DFT results

1. CuPd(110) on MoB2(01−12) (rhombohedral MoB2 structure): r2SCAN+rVV10 reversible work per unit area to separate the interface into two free surfaces 3.47 J m-2, effective work of adhesion min(W_sep, 2γ_metal) 3.47 J m-2, contact angle θ 39 degrees, metal–substrate distance 1.71 Å
2. film of TiN(001) on KCl(110): r2SCAN+rVV10 (remark: this method failed a lab check: a work of adhesion's change between two substrates) reversible work per unit area to separate the interface into two free surfaces 0.37 J m-2, effective work of adhesion min(W_sep, 2γ_metal) 0.37 J m-2, contact angle θ 142 degrees
3. P63/mmc Ti2AlN(0001) on R-3c NdAlO3(10-11): r2SCAN+rVV10 with HSE06 band edges (remark: this method failed a lab check: a barrier's change between two metals on one substrate; 4f levels left out) electron Schottky barrier 1.63 eV, hole Schottky barrier 4.04 eV
4. I-42d CuGaS2(110) on P2/c ScTaO4(110): r2SCAN+rVV10 work per unit area to separate the interface into two free surfaces 1.01 J m-2, minimum distance across the interface d_min 1.90 Å, dipole potential step across the interface 0.96 eV